DFT results

SiO2 on InGaZnO4 (both amorphous, model 2), O atom (bonded to 1 N at 1.50 Å and 2 Si at 1.71 to 1.77 Å; bonded to the added N; 1.4 Å into the amorphous SiO2 from the interface) at an O vacancy with added N (charge +1; 1.6 Å into the amorphous SiO2 from the interface) in a stack by HSE06 ΔSCF (remark: atoms' shifts narrowly missed their lab check; one small model of the interface; includes this model's interface dipole) → O 1s binding energy shift relative to the average inside the defect-free amorphous InGaZnO4 4.17 eV